Crystal; Case; Theory; Relaxation volume of the defect with charge +1, electron chemical potential at the VBM [Å^3]; Relaxation volume of the defect with charge +1, electron chemical potential at the CBM [Å^3]; min. slope of formation energy vs. (001) biaxial tensile strain across orientational variants of the defect, q = +1, E_F = VBM [meV/%]; (dE_f/dε_∥)_max over orientations, (001) biaxial strain, tension positive, q = +1, E_F = E_VBM [meV/%]; Strain sensitivity of the defect formation energy under [110] uniaxial tensile stress, signed minimum over orientations (q = +1, Fermi level at VBM) [meV/%]; Strain coefficient of the formation energy (tension positive) for uniaxial loading along [110] with free lateral relaxation, most positive over orientations, charge +1, Fermi level at E_V [meV/%]
silicon-I; complex formed by Bi at a substitutional site and interstitial Si (Bi_Si–Si_i), lowest-energy configuration for each charge state; DFT-HSE06; 25.7; 22.9; -198; -197; -120; -64